Mg3Ag4 [R-3] by r²SCAN -> shear modulus 27 GPa, Young's modulus 72 GPa
MgCr2F12 [P-1] by r2SCAN+rVV10 -> shear modulus 19 GPa, Young's modulus 47 GPa
K2Ca(SeO3)2 [R-3m] by r2SCAN+rVV10 -> shear modulus 23 GPa, Young's modulus 59 GPa
SrCuScTe3 [Cmcm] by r2SCAN+rVV10 -> shear modulus 22 GPa, Young's modulus 58 GPa
Y3C2 [Fddd] by r2SCAN+rVV10 -> shear modulus 59 GPa, Young's modulus 144 GPa
BaW2O6 [C2/m] by r2SCAN+U -> shear modulus 32 GPa, Young's modulus 87 GPa
MgWO4 [Cmmm] by r²SCAN -> shear modulus 85 GPa, Young's modulus 217 GPa
SrInN [P4/nmm] by r²SCAN -> shear modulus 42 GPa, Young's modulus 103 GPa
Li3MgAg6 [P21/m] by r²SCAN -> shear modulus 17 GPa, Young's modulus 46 GPa
Ag2CdSnTe4 [I-42m] by r2SCAN+rVV10 -> shear modulus 13 GPa, Young's modulus 35 GPa
Y2FeCrO6 [P21/c] by r2SCAN+U -> shear modulus 98 GPa, Young's modulus 253 GPa
Zr2TiC3 [P-3m1] by r²SCAN -> shear modulus 172 GPa, Young's modulus 415 GPa
CaHfRu6B4 [Pmmm] by r²SCAN -> shear modulus 104 GPa, Young's modulus 272 GPa
Zr2TlC MAX phase by r²SCAN -> shear modulus 82 GPa, Young's modulus 202 GPa
ordered MgSiAs0.5P1.5 [C2] by r2SCAN+rVV10 -> shear modulus 35 GPa, Young's modulus 92 GPa
W15RhB16 [C2] by r²SCAN -> shear modulus 187 GPa, Young's modulus 476 GPa
Nb4Ge2C [Fd-3m] by r²SCAN -> shear modulus 91 GPa, Young's modulus 238 GPa
Ta2Nb3B6 [Cmmm] by r²SCAN -> shear modulus 221 GPa, Young's modulus 530 GPa
ZrTa3C4 [Cmmm] by r²SCAN -> shear modulus 222 GPa, Young's modulus 538 GPa
TiFe5 [F-43m] by r²SCAN -> shear modulus 95 GPa, Young's modulus 238 GPa
Ba3GeO5 [I4/mcm] by r²SCAN -> shear modulus 39 GPa, Young's modulus 101 GPa
V3PN [Cmcm] by r²SCAN -> shear modulus 120 GPa, Young's modulus 311 GPa
sodalite-type Sr4Al6O12Te by r²SCAN -> shear modulus 39 GPa, Young's modulus 101 GPa
Au4ZnIn2Sn3 [P3m1] by r²SCAN -> shear modulus 10 GPa, Young's modulus 27 GPa